Simulation summary

Calculations on tetragonal CdSn2CuO4 (space group P4mm) with LDA (remark: doubtful) yield a N(E) within ~0.2 eV of EF of 0.123 states/eV per atom.